With optB88-vdW//rev-vdW-DF2, we obtain for CH3C(C)C(CH)CH3* → CH3C(C)CCH3* + CH* on Ru(0001) (remark: the same calculation in rev-vdW-DF2 missed its lab check) an E_TS − E_IS, with the adsorbed reactant as initial state of 0.81 eV.

Calculations on the dissociation of adsorbed CH3N into adsorbed CH3 and adsorbed N on the Ru/Si-terminated (110) surface of CsCl-type RuSi with rev-vdW-DF2 (remark: this method missed its lab check) yield an E_TS − E_IS, with the adsorbed reactant as initial state of 1.87 eV.

With RPBE//rev-vdW-DF2, we obtain for CNC(CH3)NCO* → CH3C(N)NC* + CO* on Ir(111) an E_TS − E_IS, with the adsorbed reactant as initial state of 0.61 eV.

With optB88-vdW//rev-vdW-DF2, we obtain for the reaction CoCp2* → Co(Cp)* + (Cp)* on Al/Co-terminated CoAl(110) (remark: the same calculation in rev-vdW-DF2 missed its lab check; the program warned about an electronic state; the saddle has no imaginary mode on a rigid slab; DFT didn't follow the whole path) an E_TS − E_IS, with the adsorbed reactant as initial state of 0.90 eV.

Calculations on *AlH(CH3)2 → *AlH(CH3) + *CH3 on the Al-terminated (100) facet of RuAl with optB88-vdW//rev-vdW-DF2 (remark: the same calculation in rev-vdW-DF2 missed its lab check; the saddle has no imaginary mode on a rigid slab) yield an E_TS − E_IS, with the adsorbed reactant as initial state of 0.65 eV and a TS energy vs. gas-phase reactant of -1.32 eV.

With RPBE//rev-vdW-DF2, we obtain for the reaction cyclo[CH(SiI2)CHCHCHCH]* → (Cp)* + SiI2* on Si-terminated NbSi2(10-12) (remark: a bond is so stretched that an adsorbate may be little more than its pieces; further bonds break past the saddle) an E_TS − E_IS, with the adsorbed reactant as initial state of 0.86 eV.

Calculations on the NO(a) → N(a) + O(a) dissociation step on the Ni/Si-terminated NiSi(111) facet with rev-vdW-DF2 (remark: this method missed its lab check) yield an E_TS − E_IS, with the adsorbed reactant as initial state of 0.16 eV.

Calculations on the transfer of one CH3 group from adsorbed Al(Me-amd)(CH3)2 to the Al/Rh-terminated RhAl(110) surface to leave adsorbed Al(Me-amd)(CH3) (Me-amd: N,N'-dimethylacetamidinate) with r2SCAN+rVV10//rev-vdW-DF2 (remark: the same calculation in rev-vdW-DF2 missed its lab check) yield an E_TS − E_IS, with the adsorbed reactant as initial state of 0.13 eV and a TS energy vs. gas-phase reactant of -1.76 eV.

With optB88-vdW//rev-vdW-DF2, we obtain for cleavage of bromine from surface-bound MoO2Br, with MoO2 and Br both staying adsorbed, on tetragonal MoSi2(112) terminated by silicon (remark: the same calculation in rev-vdW-DF2 missed its lab check; the surface itself rearranges) an E_TS − E_IS, with the adsorbed reactant as initial state of 0.20 eV.

With r2SCAN+rVV10//rev-vdW-DF2, we obtain for the fragmentation of surface-bound Mo(HF)(NH)F into surface-bound Mo(NH)F and HF on the (001) face of beta-Mo2N terminated by molybdenum and nitrogen (remark: the same calculation in rev-vdW-DF2 missed its lab check) an E_TS − E_IS, with the adsorbed reactant as initial state of 0.39 eV.

Calculations on the reaction Ni(CH2CHCH)(Cp)* → Ni(Cp)* + CH2CHCH* on Ni-terminated δ-Ni2Si(100) (axes b < a < c) with optB88-vdW//rev-vdW-DF2 (remark: the same calculation in rev-vdW-DF2 missed its lab check) yield an E_TS − E_IS, with the adsorbed reactant as initial state of 0.37 eV.

Calculations on the reaction Si(CH3)2(N(C(CH3)(NCH3))(CH3))* → Me-amd* + Si(CH3)2* on Cu(111) (Me-amd: N,N'-dimethylacetamidinate) with r2SCAN+rVV10//rev-vdW-DF2 (remark: the same calculation in rev-vdW-DF2 missed its lab check) yield an E_TS − E_IS, with the adsorbed reactant as initial state of 0.66 eV.